First-principles data

Compound & Space group & System & Functional & Remark & Energy of substitution [eV] \\
\hline
Rh$_5$PtAl$_6$ & C2/m & Al-site Pb (Pb$_\text{Al}$) (next to 6 Al, 2 Pt and 6 Rh), substitution level 1/18 & DFT-PBEsol & - & 3.62 \\
Ti$_6$Ir$_7$Al$_{16}$ & Fm$\bar{3}$m & Ir-site Au (Au$_\text{Ir}$) (site 1 of 2), substitution level 1/7 & DFT-r2SCAN & - & 0.94 \\
Ga2Si2O7 & P21/c & Al substituting for Ga, 1 in 8 & SOGGA & doubtful: it includes the strain energy of another functional's geometry & -2.72 \\
Ca$_3$Mg$_2$Al$_7$ & C2/m & Al-site Ga (Ga$_\text{Al}$) (6-fold site), substitution level 1/21 & DFT-PBEsol & - & -0.17 \\
tricobalt nitride (Co$_3$N) & P6$_3$22 & N-site As (As$_\text{N}$), substitution level 1/6 & MACE-MPA-0 (machine-learned potential) & - & 1.35 \\
Ag$_2$Ga$_2$Se$_3$Te & C2 & Ga-site Ge (Ge$_\text{Ga}$), substitution level 1/8 & DFT-PBEsol & - & 1.36 \\
MgCoCrS$_4$ & Imma & Cr-site vanadium, substitution level 1/4 & DFT-PBEsol & - & -0.21 \\
Hf$_3$Zn$_3$N & Fd$\bar{3}$m & Hf-site Sb (Sb$_\text{Hf}$), substitution level 1/12 & rev-vdW-DF2 & doubtful: it includes the strain energy of another functional's geometry & 2.96 \\